Computed values

Calculations on AuTi₃S₆ (R3̄) with r2SCAN yield a wavelength at the reflectance minimum of 460 nm and a R at the reflectance dip of 30 %. Calculations on V₃GaN (Cmcm) with r2SCAN yield a g(EF) of 0.49 per eV per atom. Calculations on Sc4Np4O11 (Pm) with r2SCAN yield a Np spin moment magnitude (with SOC) of 3.19 μ_B. Calculations on HfTaMn₄ (P6̄m2) with r2SCAN yield a mean atoms-in-molecules (AIM) basin volume for Hf of 14.6 Å^3, a mean atoms-in-molecules (AIM) basin volume for Ta of 17.8 Å^3 and a mean atoms-in-molecules (AIM) basin volume for Mn of 14.4 Å^3. Calculations on Ti₄Ir₅Al (P4/mmm) with r2SCAN yield an Ir–Al nearest-neighbor distance of 2.66 Å and a Ti–Ir nearest-neighbor distance of 2.67 Å. With r2SCAN, we obtain for SrAg2GeSeS3 (P1) a m*h (20° off [101]) of 0.33 m_0, a m*h (22° off [011]) of 0.38 m_0 and a m*h (6° off [110]) of 0.87 m_0. Calculations on Ca₅Ag₄Sn (P4/mmm) with r2SCAN yield an unscreened free-electron (Drude) plasma energy of 5.40 eV, a smallest principal Drude plasma energy ħω_p of 3.67 eV, a first (lowest) plasmon energy of 10.32 eV, a localized surface plasmon resonance quality factor −ε1/ε2 at 633 nm of 1.2, a solar energy absorption of an opaque layer of 30 % and a visible light transmittance of a 10 nm film of 50 %. Calculations on La₃Mg₂In₄ (C2/m) with r2SCAN yield a volume per atom of 29 Å³/atom.